Simulation summary

DFT-r2SCAN predicts that C₁₈InSi₁₇Ta₃₆(01-12) [R3m] has a surface energy of 2.39 J/m2.
DFT-r2SCAN gives the (001) surface of BeZn2Si3As6 [C2] a surface energy of 0.90 J/m2.